Calculated properties

[BEEF-vdW on rescaled rev-vdW-DF2 geometries] S_ad on the (110) face of Rh, S coverage 1.6 atoms/nm², lowest-energy site (remark: the same calculation in rev-vdW-DF2 missed its lab check on pure metals): S adsorption energy E_ads referenced to gas-phase H₂S minus H₂ (negative values are exothermic) = -2.10 eV
[RPBE on rescaled rev-vdW-DF2 geometries] atomic Cl on the Ru(10-11) surface, 1.5 Cl atoms/nm², most stable site (remark: the same calculation in rev-vdW-DF2 missed its lab check on pure metals): E_ads(Cl) with μ_Cl = E(HCl, g) − ½ E(H₂, g), negative if exothermic = -1.33 eV
[RPBE on rescaled rev-vdW-DF2 geometries] P_ad on the (110) face of Mo, P coverage 1.8 atoms/nm², lowest-energy site (remark: the same calculation in rev-vdW-DF2 missed its lab check on pure metals): E_ads(P) vs. PH₃(g) − 3/2 H₂(g) (exothermic if < 0) = -2.05 eV
[HSE06-D3(BJ) on r2SCAN+rVV10 geometries] one O₂ molecule on defect-free suspended single-layer InSe (remark: r2SCAN+rVV10 missed its lab check on the few such cases measured; the molecule can also react with the sheet): physisorption energy (negative if bound) = -0.100 eV
[r2SCAN+rVV10 on rescaled rev-vdW-DF2 geometries] atomic P on the stepped Ir(211) surface, P coverage 1.4 atoms/nm², lowest-energy site (remark: the same calculation in rev-vdW-DF2 missed its lab check on pure metals): E_ads(P) vs. PH₃(g) − 3/2 H₂(g) (exothermic if < 0) = -2.87 eV
[rev-vdW-DF2] atomic P on the Ti(0001) surface, 1.9 P atoms/nm², most stable site (remark: this method missed its lab check on pure metals; magnetic, but relaxed without spin): E_ads(P) vs. PH₃(g) − 3/2 H₂(g) (exothermic if < 0) = -2.33 eV
[r2SCAN+rVV10] H-covered AlN(0001̄) surface, reaction AlCH3(g) → AlCH3* (adsorption of a growth species), three in four outer atoms covered by H, A = 1.00 nm² (remark: not checked against measurements; includes a rearrangement of the surface): binding energy of the adsorbate (negative if bound) = -1.69 eV
[rev-vdW-DF2 on r2SCAN+rVV10 geometries] one Cl2 molecule on free-standing monolayer h-BN with a 13-atom hole (the three rings about one B) whose 9 rim atoms each carry one H (remark: r2SCAN+rVV10 missed its lab check on the few such cases measured): physisorption energy (negative if bound) = -0.290 eV
[HSE06-D3(BJ)//r2SCAN+rVV10] clean AlAs(001) with a c(4×4)β surface reconstruction, reaction GaCl(g) → GaCl* (adsorption of a growth species), periodic cell with a 1.28 nm² cross section (remark: not checked against measurements; a bond of the slab itself opens): binding energy of the adsorbate (negative if bound) = -1.31 eV
[rev-vdW-DF2//r2SCAN+rVV10] (111)A-oriented InP with a clean 2×2 surface, reaction InCl(g) → InCl* (adsorption of a growth species), 1.80 nm² slab cell (remark: not checked against measurements): energy of adsorption (negative when energetically favourable) = -0.77 eV
[rev-vdW-DF2 on r2SCAN+rVV10 geometries] one Ar atom on free-standing graphene with a trivacancy (remark: r2SCAN+rVV10 missed its lab check on the few such cases measured): physisorption energy (negative if bound) = -0.100 eV
[BEEF-vdW on rescaled rev-vdW-DF2 geometries] atomic B adsorbate on the Si-terminated ZrSi₂ (021) facet, c < a < b setting, B coverage 1.6 nm⁻², lowest-energy site (remark: the same calculation in rev-vdW-DF2 missed its lab check on pure metals): E_ads(B) vs. BH₃(g) − 3/2 H₂(g) (exothermic if < 0) = -0.59 eV
[r2SCAN+rVV10] one Ar atom on free-standing monolayer h-BN with a 16-atom hole (four rings, fused as in pyrene) whose 10 rim atoms each carry one H, the relaxed defect's faces differ, one named the top side (remark: r2SCAN+rVV10 missed its lab check on the few such cases measured): adsorption energy (in its physisorption well on the way in from above, negative if bound) = -0.123 eV
[RPBE//r2SCAN+rVV10] clean InAs(110), reaction P2(g) → P2* (adsorption of a growth species), 1.57 nm² cell (remark: not checked against measurements): energy of adsorption (negative when energetically favourable) = -0.29 eV
[rev-vdW-DF2//r2SCAN+rVV10] unpassivated clean GaSb(110) surface, reaction InCH3(g) → InCH3* (adsorption of a growth species), 1.58 nm² slab cell (remark: not checked against measurements): energy of adsorption (negative when energetically favourable) = -1.57 eV
[rev-vdW-DF2 on r2SCAN+rVV10 geometries] one H₂ molecule on a freestanding defect-free 1H-WSe₂ single layer (remark: r2SCAN+rVV10 missed its lab check on the few such cases measured): physisorption energy (negative if bound) = -0.063 eV
[RPBE-D3(0) on r2SCAN+rVV10 geometries] one Ne atom on free-standing graphene with a trivacancy (remark: r2SCAN+rVV10 missed its lab check on the few such cases measured): physisorption energy (negative if bound) = -0.035 eV
[RPBE on rescaled rev-vdW-DF2 geometries] atomic S adsorbate on the Si-terminated NbSi₂ (101̄2) facet, S coverage 1.0 atoms/nm², lowest-energy site (remark: the same calculation in rev-vdW-DF2 missed its lab check on pure metals): S adsorption energy E_ads referenced to gas-phase H₂S minus H₂ (negative values are exothermic) = -1.66 eV
[BEEF-vdW on rescaled rev-vdW-DF2 geometries] Si_ad on the (100) face of W, Si coverage 1.2 atoms/nm², lowest-energy site (remark: the same calculation in rev-vdW-DF2 missed its lab check on pure metals): E_ads(Si) referenced to Si(s), negative if exothermic = -2.13 eV
[r2SCAN+rVV10 on rescaled rev-vdW-DF2 geometries] F_ad on the (110) face of Cu, F coverage 1.8 atoms/nm², lowest-energy site (remark: the same calculation in rev-vdW-DF2 missed its lab check on pure metals; has an imaginary mode, so a lower structure may lie near): E_ads(F) with μ_F = E(HF, g) − ½ E(H₂, g), negative if exothermic = -0.73 eV